First-principles data

compound; symmetry; case; method; electron work function [eV]
trigonal scandium zirconium tin carbide (Sc3ZrSn2C2); P3m1; (0001) face, Sc-terminated, with C, Sc, Sn and Zr beneath; DFT-r2SCAN; 4.0
LaYbSe3; Cmcm; (011) surface, ending in Se over Se, Se and La2Yb2; r2SCAN+rVV10; 6.1
cubic manganese iron silicide (Mn2FeSi); F-43m; (100) face, MnFe-terminated, with MnSi beneath; DFT-r2SCAN; 4.2
tetragonal Ge1 Sc1 Se1; P4/nmm; (102) face, Sc-terminated, with Ge beneath; DFT-r2SCAN; 4.3